DFT results

1. amorphous Ga2O3, O atom (bonded to 3 Ga at 1.84 to 1.87 Å), quenched sample no. 6, free of defects: HSE06 on r²SCAN geometries (remark: such values missed their lab check; a learned potential made the glass) C_Q(¹⁷O) 5.14 MHz
2. the reaction SiH3N(CH3)2* → SiH2N(CH3)2* + H* on Ru/Si-terminated CsCl-type RuSi(110) precovered with 4.1 N(CH3)2 per nm², 0.97 nm² cell: rev-vdW-DF2 (remark: the surface itself rearranges; the layer rearranges into a higher form than its reference, and a lower one may exist; an earlier saddle may be higher) dTS(Si-H), breaking bond 2.61 Å, ν_imag of the transition state (magnitude, slab frozen) 372 cm^-1, Bader charge on the adsorbate in the transition state (net) -0.02 e, ZPE correction to the forward barrier -0.02 eV
3. OH⁻-induced splitting of the Zr–O bond in a water-solvated zirconium silicate cluster (ZrF3-OSi(OH)3), hydrolysis reaction, 3 additional explicit waters, etchant concentration 1 mol/L: ωB97M-V/SMD//B3LYP-D4 (remark: this method missed its lab check; includes the metal's uptake of water; the metal may hold too few waters; forms with a further bridge, which can be much lower, were left out) relative electronic energy of the pre-reactive complex (separated reactants set to zero) -212.8 kJ/mol, classical barrier height for Zr–O bond rupture relative to separated reactants -158.0 kJ/mol, E_elec(PC) rel. to isolated reactants -185.7 kJ/mol
4. otherwise uncovered germanium (001) surface with 2×1 periodicity, reaction SbH2* → SbH* + H* (decomposition of an adsorbed fragment; the group's H moves to a surface Ge atom that is bonded to its site, and its Sb atom bonds to a surface Ge atom that is bonded to its site) at neighbouring atoms of two dimers in one row (Ge-SbH2 and Ge-H), 2.56 nm² slab cell: r²SCAN+rVV10 (remark: a state with two lone dangling bonds may have a lower, spin-polarized form) d_H-Ge (new bond, final state) 1.55 Å, d_Sb-Ge (new bond, final state) 2.68 Å